Calculated properties

a-Al2O3 with an OH site density of 7.2 sites/nm², reaction [C5H9O2]* + Mo(CO)6 → [C5H9O2]Mo(CO)5* + CO at a full inhibitor layer of pivalic acid (bound by tBuCOOH + OH* → C5H9O2* + H2O; 3.6 per nm²), less one molecule per cell,, A = 1.11 nm², P = 10 Pa by transition-state theory on optB88-vdW//r²SCAN+rVV10 (remark: not checked against measurements; one patch of a glass that a learned potential made; the slab has a lower form; with estimated vibrations) -> log10 of the net rate per site in s⁻¹, ignoring competing reactions (150 °C) -13.6, log10 of the net rate per site in s⁻¹, ignoring competing reactions (250 °C) -11.1, log10 of the net rate per site in s⁻¹, ignoring competing reactions (350 °C) -9.3